Simulation summary

Formula  Case  Theory  Remark  Result
extra O atom at an interstitial site near the amorphous HfO2/amorphous Al2O3 interface  a-HfO2 side, 1.8 Å from interface 1, nearest neighbors 2 Al and 1 O (q = +2), 4 Al (q = -2)  TASK  one site in one model; the glass itself may hold the carrier; the defect moves or rebonds away from this site; not converged with the cell's size; its depth differs with its charge; the same calculation in HSE06 missed its lab check  ε(0/-2) − E_VBM, a-HfO2 0.81 eV
O vacancy with 2 added H atoms near the amorphous HfO2/amorphous SiO2 interface  0.8 Å into the a-SiO2 from interface 1  TASK  one site in one model; a metastable level in HSE06; the same calculation in HSE06 missed its lab check  ε(+2/+1) − E_VBM, a-HfO2 4.31 eV; ε(+1/0) − E_VBM, a-HfO2 0.32 eV